Calculated properties

## CsLi2HoI6 (R-3)
r²SCAN+rVV10 results
volume: 43.7 Å³/atom

## trigonal CaLa₂Te₃ (P3̄m1)
r²SCAN+rVV10 results
electrons per atom (filled shells, La 5d): 2.2
electrons per atom (filled shells, La 4f): 0.2
band centre from the Fermi level (filled shells, La 4f): -2.19 eV
electrons per atom (filled shells, Te 5s): 1.7
band centre from the Fermi level (filled shells, Te 5s): -12.25 eV
electrons per atom (filled shells, Te 5p): 4.7